With LDA, we obtain for a sheet of InS a lowest zone-center optical phonon frequency (negative if imaginary) of 43.70 1/cm.

With EAM (force field), we obtain for Fe5Co2Pd2Pt (Amm2) (remark: doubtful: it relaxed to a cell whose proportions differ from the given one's by over 8%) a lowest zone-center optical phonon frequency (negative if imaginary) of 39.66 1/cm.

With SevenNet-0 (machine-learned potential), we obtain for sodium scandium tetrafluoride (R-3m) a lowest zone-center optical phonon frequency (negative if imaginary) of 121.8 1/cm.

Calculations on Ge2SSe (R-3m) with PBEsol yield a lowest zone-center optical phonon frequency (negative if imaginary) of -80.83 1/cm.